crystal; functional; remark; barrier height ΦBn [eV]; barrier height ΦBp [eV]
Cmcm HfGe2(010) on Pnma SrH2(100); r²SCAN+rVV10 with HSE06 band edges; this method failed a lab check: a barrier's change between two metals on one substrate; 1.26; 2.95
HfB2 (10-11) (P6/mmm)/KZnF3 (100) (Pm-3m) interface; r²SCAN+rVV10 with HSE06 band edges; this method failed a lab check: a barrier's change between two metals on one substrate; 2.20; 4.18
TbZn (110) (Pm-3m)/Y3TaO7 (010) (C2221) interface, lattice match 3; r²SCAN+rVV10 with HSE06 band edges; "this method failed a lab check: a barrier's change between two metals on one substrate; 4f levels left out"; 0.688; 4.38
Fm-3m Rh(100) on Cmce Bi2TeO6(010); r²SCAN+rVV10 with HSE06 band edges; this method failed a lab check: a barrier's change between two metals on one substrate; 0.176; 2.79
RhTe (10-10) (P63/mmc)/BaTiO3 (11-20) (R3m) interface; r²SCAN+rVV10 with HSE06 band edges; this method failed a lab check: a barrier's change between two metals on one substrate; 1.80; 1.87
Hf on SiGe(110); r²SCAN with HSE06 band edges; -; 0.595; 0.439
GaSb (110) with a Sn overlayer; r²SCAN with HSE06 band edges; "this method failed a lab check: a barrier's change between two contacts on one III–V crystal; this method failed a lab check: a barrier's change between two nitrides or other such compounds on Si or Ge"; 0.399; 0.138
TaO2 (100) (P42/mnm)/InGaZnO4 (11-20) (R3m) interface; r²SCAN+rVV10 with HSE06 band edges; this method failed a lab check: a barrier's change between two metals on one substrate; -0.352; 3.34
ZrTe2 (0001) (P-3m1)/BaTiO3 (100) (Amm2) interface; r²SCAN+rVV10 with HSE06 band edges; this method failed a lab check: a barrier's change between two metals on one substrate; 2.82; 0.693
TiAl3 (112) (I4/mmm)/HfO2 (10-1) (P21/c) interface; r²SCAN+rVV10 with HSE06 band edges; this method failed a lab check: a barrier's change between two metals on one substrate; 1.63; 4.04
monolayer WSSe (S side down) on CoSi2(110); r²SCAN+rVV10 with HSE06 band edges; this method failed a lab check: a barrier's change between two contacts, against spectra; 0.601; 1.33
Sb (0001) contact to single-layer PdS2; r²SCAN+rVV10 with HSE06 band edges; this method failed a lab check: a barrier's change between two contacts, against spectra; 0.473; 1.76